DFT results

## tetragonal strontium iron rhenium oxide (Sr2FeReO6) in I4/m, (001) face, terminated by a half layer of Sr2O2, with FeReO4 beneath
r²SCAN results
E_vac − EF: 2.21 eV

## rhombohedral Ge1 P3 S4 Y8(10-11) slab in R-3m, terminated by a half layer of Y, with P2S2 beneath
r²SCAN results
E_vac − EF: 2.91 eV

## double perovskite La2ZnRhO6(010) slab, terminated by 2 O, with La beneath
r²SCAN results
E_vac − EF: 5.15 eV

## orthorhombic Li7 Sn2(110) slab in Cmmm, Li-terminated, with Li and Sn beneath
r²SCAN results
E_vac − EF: 2.98 eV

## tetragonal Hf2 Ni1 Ru1 Sb2(001) slab in I-42d, terminated by Ni (out of NiRu), with Hf2Sb2 beneath
r²SCAN results
E_vac − EF: 3.74 eV

## Ti3AlC in Pm-3m, (111) surface, ending in half a plane of C over Ti3Al
r²SCAN results
E_vac − EF: 4.69 eV

## orthorhombic Hf1 N4 Y3(010) slab in Cmmm, YHfN2-terminated, with N beneath
r²SCAN results
E_vac − EF: 1.95 eV

## cubic ordered Ge0.125Si0.875(111) slab in P-43m, terminated by 4 Si, with GeSi3 beneath
r²SCAN results
E_vac − EF: 4.73 eV

## hexagonal scandium trialuminide (ScAl3) in P6_3/mmc, (0001) face, ScAl3-terminated, with ScAl3 beneath
r²SCAN results
E_vac − EF: 4.35 eV

## HfNb5C4 in C2/m, (001) surface, ending in Nb over Nb and C
r²SCAN results
E_vac − EF: 3.62 eV

## rhombohedral trinickel carbide (Ni3C) in R-3c, (01-12) face, Ni-terminated, with C beneath
r²SCAN results
E_vac − EF: 4.85 eV

## tetragonal Ba1 Pd1 Pt1 Sn2(001) slab in P4/nmm, terminated by a half layer of Ba, with Pt beneath
r²SCAN results
E_vac − EF: 1.95 eV

## YRu4Sn6 in I-42m, (001) surface, ending in 2 Sn over 2 Ru
r²SCAN results
E_vac − EF: 4.75 eV

## Sr3FeRhO7 in I4mm, (001) surface, ending in O over Sr
r²SCAN results
E_vac − EF: 2.76 eV

## cubic C1 Cr3 Nb3(100) slab in Fd-3m, terminated by 2 Cr, with Nb beneath
r²SCAN results
E_vac − EF: 4.18 eV

## MnFeGa in I4mm, (110) surface, ending in MnFeGa over MnFeGa
r²SCAN results
E_vac − EF: 4.68 eV

## tetragonal Sc3 Zn5(114) slab in I4/mmm, Sc2Zn3-terminated, with ScZn2 beneath
r²SCAN results
E_vac − EF: 4.01 eV

## tetragonal Ca4 In2 N1(103) slab in I4_1/amd, Ca2In-terminated, with Ca2InN beneath
r²SCAN results
E_vac − EF: 2.95 eV

## hexagonal Al1 C3 Ta4(0001) slab in P6_3/mmc, Al-terminated, with Ta beneath
r²SCAN results
E_vac − EF: 4.17 eV

## tetragonal spinel copper manganite(001) slab, terminated by a half layer of Cu, with 2 O beneath
r²SCAN results
E_vac − EF: 4.52 eV

## monoclinic N1 Sc6 Zr2(110) slab in C2/c, terminated by a half layer of Sc, with Sc and Sc beneath
r²SCAN results
E_vac − EF: 3.04 eV

## orthorhombic Al4 Ba2 Cu1 Ir1(001) slab in Amm2, terminated by a half layer of Ba, with 2 Al and Cu beneath
r²SCAN results
E_vac − EF: 2.05 eV

## Hf4N in Pm-3m, (100) surface, ending in 2 Hf over Hf2N
r²SCAN results
E_vac − EF: 3.94 eV

## θ-CuAl2 in I4/mcm, (110) surface, ending in Al over 2 Cu
r²SCAN results
E_vac − EF: 4.38 eV

## cubic Al20 Cr2 Y1(111) slab in Fd-3m, terminated by 3 Al, with 3 Al and 6 Al beneath
r²SCAN results
E_vac − EF: 4.41 eV

## cubic Rh1 Ru1 Ta1 Zn1(111) slab in F-43m, Zn-terminated, with Ru beneath
r²SCAN results
E_vac − EF: 4.57 eV

## tetragonal Au3 Ga4 Sr1(001) slab in P4/mmm, terminated by a half layer of Sr, with Au beneath
r²SCAN results
E_vac − EF: 2.13 eV

## tetragonal As1 In1 Pd5(001) slab in P4/mmm, terminated by 2 Pd, with PdIn beneath
r²SCAN results
E_vac − EF: 4.85 eV

## Zr3Al3C5 in P63/mmc, (10-11) surface, ending in ZrAlC over AlC
r²SCAN results
E_vac − EF: 4.37 eV

## LiNb10O18 in P21/c, (001) surface, ending in half a plane of O over O, Nb, half a plane of O, Nb, 2 O, Nb, O, O, O, Nb, O, Nb, Li, Nb, O, Nb, O, O, O, Nb, 2 O, Nb and 2 O
r²SCAN results
E_vac − EF: 4.59 eV

## V4GaC3 in P63/mmc, (10-11) surface, ending in V over C (out of VC), Ga (out of VGa), V (out of VGa), V, V, C, C, VC, VGa, C, V (out of VGa) and V
r²SCAN results
E_vac − EF: 3.72 eV

## Tb2RuB6 in Pbam, (100) surface, ending in B over B (out of TbB) and B
r²SCAN results
E_vac − EF: 4.72 eV